{"compound": "Ta2B", "space_group": "No. 140", "method": "r2SCAN", "CIE L*": 76, "a* value": 1, "CIELAB b*": -1, "CIE 1976 a,b chroma": 2}
{"compound": "Mg14ZrCu", "space_group": "Amm2", "method": "r2SCAN", "CIE L*": 91, "a* value": 1, "CIELAB b*": 0.00, "CIE 1976 a,b chroma": 1}
{"compound": "ScPd6In", "space_group": "P4/mmm", "method": "r2SCAN", "CIE L*": 82, "a* value": -4, "CIELAB b*": -1, "CIE 1976 a,b chroma": 4}
{"compound": "Pd2PtGe", "space_group": "No. 69", "method": "r2SCAN", "CIE L*": 82, "a* value": -1, "CIELAB b*": 4, "CIE 1976 a,b chroma": 4}